dimerized Si(100) (2×1) with a monolayer of Cl, one on each dimer atom, O atom (in O4Ru; bonded to Ru, and to 2 Si of the surface; O-Ru 2.17 Å, O-surface Si 1.67 to 1.68 Å; one of 2 alike) of reacted RuO4 (split into Ru (on Si) and 4 × O (on Si)), surface coverage 0.85 nm⁻² | r²SCAN ΔSCF on r²SCAN+rVV10 geometries (remark: its lab check passed, but had no case like this; other products may be lower) | O 1s XPS binding energy referred to the vacuum level of the surface before adsorption and calibrated to a single measured peak: 537.85 eV
alpha-quartz SiO₂(0001) bearing 9.7 geminal silanol groups per square nanometer, surface O atom (bonded to Si, and to Hf of the adsorbate; accepting an H bond from O; 0.3 Å above the adsorbate-free surface's top heavy atom) beside reacted Hf(NEtMe)4 (turned into C12H33HfN4 (with H from the slab, on O)), surface coverage 0.70 nm⁻² | HSE06 ΔSCF on r²SCAN+rVV10 geometries (remark: its lab check passed, but had no case like this; other products may be lower) | O 1s XPS binding energy referred to the vacuum level of the surface before adsorption and calibrated to a single measured peak: 536.14 eV | XPS chemical shift of O 1s from the substrate component: -1.85 eV
sandwich of non-crystalline SiO₂ between TaN(001) slabs (oxygen content raised by 4.0 atoms per nm²), mean line of the regular O atoms 3 to 5.5 Å from the metal in the amorphous SiO2 in a stack | r²SCAN ΔSCF (remark: one small model of the interface; the oxide's binding energies are probably too high) | O 1s XPS peak position in binding energy (E_F = 0, calibrated to one measured peak): 532.50 eV
O-terminated TiN(111) (1 ML of O on the sites of the next N layer, with H on one third of the O atoms), surface O atom (bonded to 3 Ti; 0.1 Å below the adsorbate-free surface's top heavy atom) beside the adsorbed product of the step O-H* + MoO2Cl2 → O-MoO2Cl* + HCl, surface coverage 1.08 nm⁻² | r²SCAN ΔSCF on r²SCAN+rVV10 geometries (remark: its lab check passed, but had no case like this; an idealized termination; the product may have lower forms) | BE(O 1s) relative to the Fermi edge with single-line experimental calibration: 530.11 eV
bare (110) face of NiAl, O atom (bonded to C; O-C 1.16 Å; one of 2 alike) of intact adsorbed Ni(CO)4, surface coverage 1.08 nm⁻² | PBEsol ΔSCF on r²SCAN+rVV10 geometries (remark: its lab check passed, but had no case like this; partly dissociated, with a bond stretched by over 18%; at best metastable, as a reacted form is lower) | BE(O 1s) relative to the Fermi edge with single-line experimental calibration: 531.77 eV
hydroxylated monoclinic HfO₂(1̄11) surface (2.3 terminal OH/nm², 2.3 bridging OH/nm²), surface O atom (bonded to O and 3 Hf; 1.3 Å below the adsorbate-free surface's top heavy atom) beside reacted XeF2 (split into Xe (on Hf) and 2 × F (on Hf)), surface coverage 0.76 nm⁻² | HSE06 ΔSCF on r²SCAN+rVV10 geometries (remark: its lab check passed, but had no case like this; other products may be lower; less sure, as electrons probably drifted into a level that the hole pulls down) | O 1s XPS binding energy referred to the vacuum level of the surface before adsorption and calibrated to a single measured peak: 538.33 eV | XPS chemical shift of O 1s from the substrate component: 3.14 eV
bare Cu(111), O atom (in OS; bonded to S, and to Cu of the surface) of reacted SOCl2 (split into OS (on Cu) and 2 × Cl (on Cu)), coverage 1.14 per nm² | PBEsol ΔSCF on r²SCAN+rVV10 geometries (remark: other products may be lower) | BE(O 1s) relative to the Fermi edge with single-line experimental calibration: 529.68 eV
clean m-ZrO₂(1̄11), surface O atom (bonded to 2 Zr, and to Hf of the adsorbate; 0.1 Å above the adsorbate-free surface's top heavy atom) beside intact adsorbed HfCl4, surface coverage 0.75 nm⁻² | PBEsol ΔSCF on r²SCAN+rVV10 geometries (remark: its lab check passed, but had no case like this; partly dissociated, with a bond stretched by over 18%) | O 1s XPS binding energy referred to the vacuum level of the surface before adsorption and calibrated to a single measured peak: 535.47 eV | XPS chemical shift of O 1s from the substrate component: 0.13 eV
amorphous InGaZnO₄ with 6.9 OH groups/nm², surface O atom (bonded to Ga and In; accepting an H bond from N; 1.2 Å below the adsorbate-free surface's top heavy atom) beside reacted ZrCp(NMe2)3 (turned into C11H24N3Zr (with H from the slab, on Ga and O)), surface coverage 0.86 nm⁻² | r²SCAN ΔSCF on r²SCAN+rVV10 geometries (remark: its lab check passed, but had no case like this; one small patch, and a learned potential made the glass; the surface is metastable, as it has a lower form; other products may be lower) | O 1s XPS binding energy referred to the vacuum level of the surface before adsorption and calibrated to a single measured peak: 534.50 eV | XPS chemical shift of O 1s from the substrate component: -0.05 eV | O 1s CLS in the initial-state approximation, relative to the substrate peak: -0.29 eV | final-state contribution to the O 1s core-level shift relative to the substrate peak: 0.24 eV
amorphous HfO2 between Ru(0001) electrodes, O atom (bonded to 2 Hf at 2.00 to 2.03 Å and 1 Ru at 2.32 Å; 2.4 Å into the amorphous HfO2 from the electrode's outer plane) in a stack | PBEsol ΔSCF on r²SCAN geometries (remark: atoms' shifts narrowly missed their lab check; one small model of the interface; the stack has a lower, rebuilt form; the oxide's binding energies are probably too high) | O 1s XPS peak position in binding energy (E_F = 0, calibrated to one measured peak): 530.29 eV
gaseous hexacarbonylchromium (Cr(CO)6), O atom (bonded to C; one of 6 alike), in the isolated-molecule limit | PBEsol ΔSCF on r²SCAN+rVV10 geometries | O 1s ionization potential (IP, relative to vacuum, aligned to one experimental line): 539.90 eV | oxygen 1s core-electron binding energy shift (ΔCEBE) from O bonded to 2 H in gaseous H₂O: 0.00 eV
pristine Rh(111), O atom (bonded to 2 H, and to Rh of the surface) of intact adsorbed H2O, surface coverage 1.01 nm⁻² | PBEsol ΔSCF on r²SCAN+rVV10 geometries | BE(O 1s) relative to the Fermi edge with single-line experimental calibration: 533.00 eV